Formula, Case, Theory, Remark, Result
"model ruthenium native oxide, disordered RuO2 on Ru(0001), OH density 3.8 per nm²", "reaction O-H* + Ru(tmm)(CO)3 → O-Ru(CO)3(tmm·H)* (Ru(tmm)(CO)3 = tricarbonyl(trimethylenemethane)ruthenium), supercell area of 1.57 nm²", RPBE//r²SCAN+rVV10, r2SCAN+rVV10 missed its lab check on barriers; a lower path may exist; includes a change of the surface's moments; its electronic state is in doubt; one patch of a glass that a learned potential made; the adsorbed molecule has a nearly broken bond, activation barrier (from the adsorbed state) -0.02 eV
bare Mo(110) surface, "reaction MoO2Cl2 → MoO2Cl* + Cl* at a full inhibitor layer of butanal (bound by butanal → C4H7O* + ½ H2; 5.9 per nm²), supercell area of 1.54 nm²", r²SCAN+rVV10, "not checked against measurements; from a constrained structure, not a true saddle; the adsorbed precursor is ionized, so this holds only at about one per cell; the inhibitors move aside, over an unknown barrier", activation barrier (from the adsorbed state) 1.66 eV
amorphous Al2O3 with 7.2 OH per nm², "reaction SiMe2(nOct)(NMe2) → SiMe2(nOct)* + NMe2* (SiMe2(nOct)(NMe2) = (dimethylamino)dimethyl(octyl)silane), 2.22 nm² cell", HSE06-D3(BJ)//r²SCAN+rVV10, r2SCAN+rVV10 missed its lab check on barriers; a lower path may exist; crowded by its periodic images; one patch of a glass that a learned potential made; the slab has a lower form, activation barrier (from the adsorbed state) 2.18 eV
clean TiN(100) surface, "reaction HfCp2Cl2 → C10H9Cl2Hf* + H* (by C-H scission, with the H going to the surface's N; HfCp2Cl2 = dichlorobis(cyclopentadienyl)hafnium), supercell area of 1.16 nm²", optB88-vdW//r²SCAN+rVV10, r2SCAN+rVV10 missed its lab check on barriers, activation barrier (from the adsorbed state) 0.89 eV; transition-state energy (relative to the separated reactants) -0.35 eV
non-crystalline SiO2 with 4.1 surface OH groups per square nanometer, "reaction O-H* + TiI4 → O-TiI3* + HI, supercell area of 1.45 nm²", rev-vdW-DF2//r²SCAN+rVV10, r2SCAN+rVV10 missed its lab check on barriers; a lower path may exist; one patch of a glass that a learned potential made; the slab has a lower form, activation barrier (from the adsorbed state) 0.28 eV; transition-state energy (relative to the separated reactants) -0.28 eV
rebonded SB-stepped Si(001)-2×1 surface (otherwise bare), "reaction H* + H* → H2(g) (recombinative desorption) at two neighbouring rebonded atoms at a step's foot (Si-H and Si-H), surface supercell of 4.73 nm²", RPBE//r²SCAN+rVV10, "r2SCAN+rVV10 missed its lab check on barriers; a structure isn't fully relaxed; its electronic state is in doubt; no saddle was found; other bonds change too; the steps were kept buckled, though a level form with spins is lower in some methods", activation barrier 1.86 eV
fluorinated (-111) facet of m-HfO2 carrying 18.3 F per square nanometre, "etch step *HfF5 + HCl(g) → *HfF5-Cl + H (on 1 F) (HCl splitting its H-Cl bond), cell area 1.31 nm²", RPBE//r²SCAN+rVV10, "not checked against measurements; the surface is metastable, as it has a lower form", activation barrier (from the adsorbed state) 0.86 eV; transition-state energy (relative to the separated reactants) 1.13 eV; overall barrier (largest rise from any state to a later one) 1.13 eV
bixbyite-structured In2O3 (111) surface without adsorbates, "etch step HF(g) → F (on 2 In) + H (on 1 O) (HF splitting its H-F bond, starting over In and O), in-plane cell area of 1.78 nm²", r²SCAN+rVV10, not checked against measurements; no saddle was found, activation barrier (from the start of the path) 0.00 eV
bare TiSi2 (C54) (001), "reaction Mo(CO)6 → Mo(CO)5* + CO* (with further changes of bonds), supercell area of 1.57 nm²", rev-vdW-DF2//r²SCAN+rVV10, r2SCAN+rVV10 missed its lab check on barriers; includes a rearrangement of the surface; other bonds change too; the adsorbed molecule has a nearly broken bond; the slab has a lower form, activation barrier (from the adsorbed state) 0.38 eV
"amorphous WO3 with an OH density of 4.1 nm⁻², as a model of native W oxide", "reaction MoCl5 → MoCl4* + Cl*, supercell area of 1.46 nm²", r²SCAN+rVV10, this method missed its lab check on barriers; one patch of a glass that a learned potential made; the saddle may be that of another motion, activation barrier (from the adsorbed state) 0.70 eV; transition-state energy (relative to the separated reactants) -0.74 eV
bare Ru(0001), "reaction Et* + H* → C2H6 (ligand's removal by adsorbed hydrogen; following C2H6 → Et* + H*), 1.01 nm² cell", rev-vdW-DF2//r²SCAN+rVV10, not checked against measurements, activation barrier 0.87 eV; reverse barrier (from the adsorbed products) 0.60 eV
bare Cu(111) surface, "etch step CH3F(g) → CH3 (on 3 Cu) + F (on 3 Cu) (CH3F breaking its C-F bond), cell area 0.88 nm²", rev-vdW-DF2//r²SCAN+rVV10, not checked against measurements, activation barrier (from the adsorbed state) 1.33 eV; transition-state energy (relative to the separated reactants) 1.17 eV; reverse barrier 1.58 eV; overall barrier (largest rise from any state to a later one) 1.33 eV